Calculated properties

| crystal | case | method | remark | result |
|---|---|---|---|---|
| 3-atom silver cluster on the bare (110) surface of rutile TiO2 | energetically best mounded or standing shape | r2SCAN+rVV10 | depends on the slab's thickness | d_min(Ag-Ag) in the cluster 2.60 angstrom; shortest bond length to surface O 2.21 angstrom; Σq_Bader over the cluster atoms 0.75 e; total Hirshfeld spin moment of the cluster 0.0 μ_B; cluster–substrate binding energy excluding the relaxation of the detached cluster (positive = bound) 3.06 eV |
| a 3-atom Ag cluster on bare C54-TiSi2(001) | lowest form found, including any reaction with the surface | r2SCAN+rVV10 | may include a change of the surface itself; it reacts with the surface, and a lower structure may well be missing; the thin slab distorts; the surface is metastable, as it has a lower form | d_min(Ag-Ag) in the cluster 2.76 angstrom; shortest bond length to surface Si 2.46 angstrom; Σq_Bader over the cluster atoms -0.74 e; total Hirshfeld spin moment of the cluster 0.0 μ_B; cluster–substrate binding energy excluding the relaxation of the detached cluster (positive = bound) 5.94 eV |